scheelite-type RbO4I(001), 9.7 Å thick film by SevenNet-0 (machine-learned potential) → surface formation energy 0.1 J/m²
monoclinic Li2CaBr4(110) (C2/m), 16.2 Å thick film by PBEsol → surface formation energy 0.2 J/m²
Fe6Al3InSi6 (P1) by SevenNet-0 (machine-learned potential) → aggregate shear-wave velocity VS 2.723 km s⁻¹, θD from the mean sound velocity 392.3 K
tetragonal Ca3MgAg2 (P4/mmm) by PET-MAD-S 1.6 (machine-learned potential) → bulk modulus K 35 GPa
LaZn2In, film, in (001) orientation,, ~8 Å thick, indexed on the ordered crystal's axes by BEEF-vdW → density of states N(E) averaged over approximately EF ± 0.2 eV 0.658 states/eV per atom
trigonal PbMn2O6(11-20) (P-31m), 4.9 Å thick film by PBEsol (remark: not the ground state) → mean nearest-neighbour (NN) spacing 1.776 Å, geometric slab thickness excluding atomic radii 4.534 Å, minimum nearest-neighbour distance 1.639 Å
hexagonal PdNi5(11-20) (P-6m2), 3.8 Å thick film by HISS → net magnetic moment μ 0.8 μB/atom
hexagonal SrCuZn (P-62m) by PBEsol → calculated band gap 0.0 eV
rhombohedral Pt3Sn4 (R-3m), point defect Pb_Sn (7-fold site), 25% Pb doping by PBEsol → density of states N(E) averaged over approximately EF ± 0.4 eV 0.350 states/eV per atom
rhombohedral MnNiF6(11-20) (R-3), 4.9 Å thick film by HISS → CBM depth below vacuum 7.7 eV
trigonal BaGaBi (P3m1) by LAK → calculated band gap 0.3 eV
orthorhombic NbW2Mo3 (Cmmm) by PBEsol → density of states N(E) averaged over approximately EF ± 0.2 eV 0.480 states/eV per atom
Sr3TiAl2O9 (P-3m1), Sn substituting for Al, 1 in 6 by PBEsol → density of states N(E) averaged over approximately EF ± 0.4 eV 0.507 states/eV per atom
Ruddlesden-Popper Sr2TiO4 (I4/mmm), (100) surface, 7.7 Å film by HISS → IP 5.3 eV
lithium niobite (LiNbO2), vanadium substituting for niobium, 1 of 8 replaced by r2SCAN → cell length a 2.883 Å, lattice constant c 10.39 Å, average distance from the impurity site to the 6 nearest atoms 2.080 Å, relative change in mean atomic volume -1.740 %
orthorhombic Ba4Pt8AsP3 (C222) by r2SCAN+D3(BJ) → enthalpy of formation -1.0 eV per atom
Nb4O5 (P42/nmc), N substituting for O (site 1 of 2), 1 in 20 by SevenNet-0 (machine-learned potential) → substitutional energy 2.8 eV
triclinic Ca3Ag3Ga (P-1), point defect Cd_Ga, 1 of 4 replaced by PBEsol → substitutional energy 0.3 eV
rhombohedral CsEuS2 (R-3m) by HSE06 → net magnetic moment μ 1.5 μB/atom
triclinic Ta2Nb2As3P5 (P1) by PBEsol → modulus of rigidity (Hill average) 109.8 GPa, Young's modulus (Voigt–Reuss–Hill average) 267.8 GPa, highest Γ-point phonon frequency of the simulation cell 382.9 cm⁻¹, TaNbAs4–TaNbP4 mixing energy (Cm endmembers as reference) 16.43 meV/atom, Poisson's ratio (Voigt–Reuss–Hill average) 0.220, longitudinal wave speed cL in a polycrystal 6.245 km s⁻¹
rhombohedral Co3Cu3S8 (R-3m), point defect Va_Co (q = 0), 28-atom supercell, referenced to the pure elements by r2SCAN → defect formation energy 3.2 eV
trigonal Hf2Zr2VS10 (P3m1), point defect Br_S (site 2 of 10), 1 of 30 replaced by r2SCAN+D3(BJ) → substitutional energy 0.1 eV
orthorhombic Cd5Hg2S6Se (Imm2), point defect Mn_Cd (site 3 of 5), 1 of 10 replaced by sX-LDA → calculated largest eigenvalue gap in the neighborhood of the Fermi level 0.947 eV, calculated HOMO-LUMO gap 0.947 eV, total magnetic moment per cell 5 Bohr magnetons, maximum site-projected spin moment 4.662 Bohr magnetons
trigonal Ba3Zr2TaO9 (P-3m1) by revTPSS → density of states N(E) averaged over approximately EF ± 0.4 eV 0.184 states/eV per atom